First-principles data

Compound  Space group  Case  Theory  Remark  Result
clean Si(111)-2×2 with adatoms  -  band of the Si-Si stretch of SiH3 bonded to Si (mixed with the Si-Si stretch of SiH2 bonded to two Si; motion of the slab's own bonds; one mode per cell) at the reacting site after the step Si2H6(g) → Si2H5* + H* (at an adatom and the nearest rest atom (bare Si and bare Si)), 1.5 nm² surface cell  PBEsol  not checked against measurements; the product may have lower forms; rough, from few k-points  in-plane IR intensity per cell (x + y) 2.1 km/mol
low-density a-InGaZnO4 (ρ = 5.53 g/cm³)  -  O atom (of a hydroxyl; neighbours In at 2.20 Å (which has 4 O), In at 2.38 Å (6 O), In at 2.50 Å (5 O); H at 0.982 Å; 0.98 Å from the defect) at interstitial H (charge -1; as a hydroxyl; nearest metals Ga at 2.4 Å, In at 2.6 Å, In at 2.8 Å, Ga at 2.8 Å and In at 2.8 Å)  r2SCAN ΔSCF  a learned potential made the glass; the structure isn't a minimum in HSE06; metals trap two of the electrons, and in HSE06 such forms are almost never as stable as charge +1; includes a lasting rearrangement of the glass; without the cell's charged background, about 0.2 eV higher per unit of positive charge  O 1s core-level shift (CLS) from the mean O binding energy in the pristine film 0.54 eV
tetragonal (P42/nmc) Hf0.5Zr0.5O2 with Sc on 6.25% of the cation sites and W on 3.12% of the cation sites  -  stress-free, one quasi-random Zr15Hf14Sc2WO64 cell  r2SCAN+rVV10  this method missed its lab check  mean static dielectric constant at fixed strain 52.4; smallest principal value of εr^S (static) 18.8; intermediate principal static dielectric constant at constant strain 64.7; ε_max^S (static, largest principal value) 73.7
Hf(NMe2)4 adsorbed on hydroxylated anatase TiO2(001), with 4.7 terminal OH per nm²  -  coverage 0.78 per nm², intact  RPBE-D3//r2SCAN+rVV10  not checked against measurements; the real surface's reconstruction is left out; at best metastable, as a reacted form is lower in r2SCAN+rVV10  ΔE_ads (negative means binding) -1.47 eV
ordered Ga0.125Al0.875N  Cm  Cr_Al center, ordered alloy, Wyckoff position 4b, coordinated by 4 N at an average distance of 1.89 Å  r2SCAN with HSE06 band edges  such peaks were too low in GaN; this method missed its lab check on levels  PL peak position for radiative hole capture by the 0 charge state 2.04 eV
gas-phase dissociative electron attachment e⁻ + GaMe2(NSi2H6) → GaMe(NSi2H6)⁻ + CH3  -  -  r2SCAN-D4//ωB97X-D3(BJ)  not checked against measurements  reaction threshold energy from thermochemistry at 0 K 1.26 eV
amorphous MoO3 with 4.1 OH per nm² (a model of molybdenum's native oxide)  -  reaction Si(nPr)(OMe)3 → Si(nPr)(OMe)2* + OMe* (Si(nPr)(OMe)3 = trimethoxy(propyl)silane), 1.46 nm² cell, gas at 10 Pa  transition-state theory on rev-vdW-DF2//r2SCAN+rVV10  this method missed its lab check on sticking probabilities; from a constrained structure, not a true saddle; one patch of a glass that a learned potential made; with estimated vibrations  Arrhenius activation energy at 250 °C, relative to the adsorbed state 0.66 eV; log10 k_fwd (k_fwd in s⁻¹, adsorbed reactant) at 250 °C 5.5; log10 of the backward rate constant (s⁻¹) at 250 °C 3.7; log10(forward TOF / s⁻¹) at 250 °C, without the back reaction -1.4
gas-phase reaction InH2(OMe) → InH3 + HCHO  -  -  ωB97M-V//PBE0-D3(BJ) in PySCF  not checked against measurements  reaction enthalpy ΔHr at T = 298 K 117.9 kJ mol⁻¹
c-boron nitride  -  Hf_B center, in the q = +1 charge state  PBEsol  from a small supercell, whose images affect the defect strongly  isotropic on-site force constant of Hf 45.5 eV/Å²
gaseous GeMe3(acac)⁻  -  doublet, anion of: (acetylacetonato)trimethylgermane  ωB97X-D3(BJ)  the ion is at best metastable  length of the shortest bond between central Ge and ligand C 1.972 Å; maximum Ge–C distance (central atom to ligand) 2.028 Å; length of the shortest bond between central Ge and ligand O 1.849 Å; maximum Ge–O distance (central atom to ligand) 2.099 Å; minimum C-Ge-C angle 97 deg; widest C–Ge–C angle 121 deg
the reaction cyclo[C(CH2CH3)(SiI)CHCHCHCH]* → cyclo[C(CH2CH3)(Si)CHCHCHCH]* + I* on Si-terminated NiSi2(111)  -  -  rev-vdW-DF2  this method missed its lab check  forward activation barrier from the adsorbed reactant 0.16 eV
aqueous conversion of [Ag(C3H4N2)(H2O)3]⁺ (roughly tetrahedral, singlet, ligand bound by 1 ring N, protonated at ring N) to [Ag(C3H4N2)(H2O)2]⁺ (T-shaped, singlet, ligand bound by 1 ring N, protonated at ring N)  -  balanced by liquid water; ligand, in any protonation state: pyrazole  ωB97M-V/SMD//B3LYP-D4 with no outer waters  not checked against measurements  change in standard Gibbs free energy at 25 °C -7.0 kJ mol⁻¹
Zn_Al defect near the interface between amorphous Al2O3 and the amorphous InGaZn4O7 beneath it  -  distance to interface 1 = 0.4 Å, in a-InGaZn4O7, O coordination number 5  HSE06  one site in one model; shallow levels aren't counted  energetically favored charge state with the Fermi level at the top of the valence band of amorphous InGaZn4O7 0.00 e; q(EF = E_CBM), a-InGaZn4O7 -1 e
ordered Sc0.125Al0.875N  Cm  Mo_Al center, ordered alloy structure, 2a position with 4 bonds to N averaging 1.91 Å in the host, growth conditions minimizing the defect formation energy, μ − μ(element) = -0.07 eV for Mo and -2.23 eV for Al  r2SCAN with HSE06 band edges  the host itself is unstable; the chemical potentials are unsure; not checked against measurements  energy of defect formation with the Fermi level at the gap centre 1.81 eV
the gas-phase dissociative electron attachment e⁻ + La(OH) → La⁻ + OH  -  -  PBE0-D3(BJ)//ωB97X-D3(BJ)  not checked against measurements; an atom's spin-orbit lowering may be too small  reaction threshold energy from thermochemistry at 0 K 4.80 eV
AlN(10-10), with one OH on each top Al and one H on each top N, after replacing 4.3 OH per nm² by F  -  0.93 nm² supercell  r2SCAN+rVV10  from a provisional projection; the starting surface has a lower form  average F–Al ICOHP of added F bonded to 1 Al -7.63 eV; average covalent bond order ICOBI between F and Al for newly added F bonded to 1 Al 0.61
dissociative electron attachment to gas-phase Y(SH)3 forming SH⁻ and Y(SH)2  -  -  PBE0-D3(BJ)//ωB97X-D3(BJ)  not checked against measurements  reaction threshold energy from thermochemistry at 0 K 1.85 eV
Gd-substituted polar orthorhombic Hf0.5Zr0.5O2 with Gd on 6.25% of cation sites and 1.56% of the O sites vacant to compensate it  -  (111) thin film under -3% biaxial strain, one quasirandom Hf15Zr15Gd2O63 supercell  LDA  not checked against measurements; 4f levels left out  computed electronic band gap (counting any defect levels) 3.29 eV
monoclinic gallia  -  B_Ga center, Wyckoff position 4i, 4-fold coordinated by O at 1.85 Å on average, chemical potentials chosen to minimize the formation energy, μ_B = -1.44 eV and μ_Ga = -0.17 eV referenced to the elements  r2SCAN with HSE06 band edges + a polaron self-interaction correction  not checked against measurements  defect formation energy at the valence band maximum (q = +1) 0.05 eV
reaction Ir(MeCp)(chd)* → Ir(cyclo[CH2CHCHCHCHCH])(MeCp)* + H* on Ir(111) precovered with 1.2 (MeCp) per nm²  -  1.61 nm² cell, chd: 1,3-cyclohexadiene  harmonic transition-state theory on RPBE//rev-vdW-DF2  any barrier to entering the layer is left out; may be too fast, as any rise to the separated fragments isn't counted  common logarithm of the reaction probability per surface collision from the gas phase at 300 °C, layer blocking not included -16.8
gas-phase reaction Si3H8 + H2O → SiH(SiH3)2(OH) + H2  -  -  r2SCAN-D4//PBE0-D3(BJ)  -  reaction enthalpy ΔHr at T = 298 K -59.3 kJ mol⁻¹
antipolar orthorhombic (Pbca) Hf0.5Zr0.5O2 doped with 12.5 cat.% Ce  -  zero pressure, one Hf14Zr14Ce4O64 SQS  r2SCAN+rVV10  -  cell volume normalized per cation site 34.25 Å3
amorphous SiO2 with 4.1 OH per nm²  -  reaction [C2H3O2]* + Ru(EtCp)(NC4H4) → EtCp* + [C2H3O2]Ru(NC4H4) (Ru(EtCp)(NC4H4) = (ethylcyclopentadienyl)(pyrrolyl)ruthenium) at a full inhibitor layer of acetic acid (bound by AcOH + OH* → C2H3O2* + H2O; 3.4 per nm²), 1.45 nm² cell  HSE06-D3(BJ)//r2SCAN+rVV10  not checked against measurements; one patch of a glass that a learned potential made; the slab has a lower form  overall reaction energy, separated reactants to separated products 2.68 eV
Si3N4 (silicon nitride)  P6_3/m  cleavage fracture on (11-20) planes, β-Si3N4 type, cleavage through an atomic plane, leaving some of its atoms on each face, N termination on both faces  r2SCAN  this cut was chosen for its relaxed work, and a flat one may break fewer bonds  normal traction Tn at rigid opening δ = 0.15 Å 38.2 GPa; normal traction Tn at rigid opening δ = 0.3 Å 55.0 GPa; normal traction Tn at rigid opening δ = 0.45 Å 60.0 GPa; normal traction Tn at rigid opening δ = 0.6 Å 58.5 GPa; normal traction Tn at rigid opening δ = 0.8 Å 52.0 GPa; normal traction Tn at rigid opening δ = 1.05 Å 41.5 GPa
gas-phase reaction P(NEt2)3 → P(NEt2)2 + NEt2  -  -  a collision-limit estimate on ωB97M(2)//PBE0-D3(BJ)  not checked against measurements  maximum possible log10 k∞ at 200 °C, k∞ in s⁻¹ -9.8; maximum possible log10 k∞ at 300 °C, k∞ in s⁻¹ -4.4; maximum possible log10 k∞ at 400 °C, k∞ in s⁻¹ -0.6
wurtzite Al0.67Sc0.33N with Zn on 4.17% of the cation sites and O on 4.17% of the anion sites  -  stress-free, one quasi-random Al30Sc16Zn2N46O2 cell  PBEsol  the same calculation in r2SCAN+rVV10 missed its lab check  electromechanical coupling coefficient k_t² 29.0 %
Ge(100)-(2×1), with one H on each dimer atom  -  etch step (*Ge)2GeF2 + HF(g) → (*Ge)GeF3 + *GeH (HF breaking the Ge-Ge back bond; once the site has reacted with 1 HF), 1.28 nm² cell  transition-state theory on r2SCAN+rVV10  this method missed its lab check on barriers  base-10 logarithm of the reaction rate in s⁻¹ per unoccupied site, starting from the gaseous reactant at 1 Torr and 25 °C -18.2; base-10 logarithm of the reaction rate in s⁻¹ per unoccupied site, starting from the gaseous reactant at 1 Torr and 250 °C -9.0; base-10 logarithm of the reaction rate in s⁻¹ per unoccupied site, starting from the gaseous reactant at 1 Torr and 600 °C -4.0; log10 of the elementary-step rate constant in s⁻¹ from the adsorbed state at T = 25 °C -16.1; log10 of the elementary-step rate constant in s⁻¹ from the adsorbed state at T = 250 °C -3.7; log10 of the elementary-step rate constant in s⁻¹ from the adsorbed state at T = 600 °C 2.9
gaseous RuH(EtCp)  -  -  ωB97X-D3(BJ)  -  dipole moment 2.00 D
pristine ruthenium (0001) substrate  -  surface Ru atom (bonded to H and 9 Ru, and to Si of the adsorbate; 0.1 Å above the adsorbate-free surface's top heavy atom) beside reacted SiHCl3 (split into Cl2Si (on Ru), H (on Ru) and Cl (on Ru)), surface coverage 0.99 nm⁻²  PBEsol ΔSCF on r2SCAN+rVV10 geometries  its lab check passed, but had no case like this; other products may be lower  EB(Ru 3d5/2) (EF = 0, calibrated to one experimental line) 279.64 eV; Ru 3d5/2 chemical shift referenced to the substrate's own Ru 3d5/2 line -0.36 eV
the gas-phase dissociative ionization e⁻ + WOCl4(SMe2) → WOCl3(SMe2) + Cl⁺ + 2 e⁻  -  -  B2GP-PLYP-D3(BJ)//ωB97X-D3(BJ)  not checked against measurements  reaction threshold energy from thermochemistry at 0 K 15.41 eV
scission of a ring bond in cyclo[C(CH3)(O)CHCHCHCH]*, yielding CH3C(O)CHCHCHCH*, on Rh(111)  -  -  optB88-vdW//rev-vdW-DF2  the same calculation in rev-vdW-DF2 missed its lab check  forward activation barrier from the adsorbed reactant 0.69 eV
Al1 Zr3  Pm-3m  off-stoichiometric, +0.2 at.% Zr  r2SCAN + transition-state theory with r2SCAN vibrations  this method missed its lab check on diffusion in compounds; leaves out a mechanism that could be faster; a lower path may exist  -d ln D/d(1/kBT) at 300 °C, D being the net-transport (not tracer) diffusivity of Zr 3.42 eV; lg D of Zr at 100 °C, mass-transport diffusivity rather than tracer diffusivity, D in cm² s⁻¹ -45.9; lg D of Zr at 300 °C, mass-transport diffusivity rather than tracer diffusivity, D in cm² s⁻¹ -29.8; lg D of Zr at 400 °C, mass-transport diffusivity rather than tracer diffusivity, D in cm² s⁻¹ -25.3; diffusion prefactor D0 for net transport of zirconium, not tracer 2 cm²/s; ΔV* for Zr diffusion (net transport, not tracer) 0.69 atomic volumes